{"compound": "m-ZrO2 (-111) slab in vacuum (P21/c, 5 cation layers)", "system": "H2O coverage of 2 per 44 Å² on each side", "method": "r2SCAN+rVV10", "remark": "not checked against measurements; sensitive to the arrangement of H; the k-mesh can miss a band edge", "χ (bulk CBM, two-surface average) [eV]": 2.47}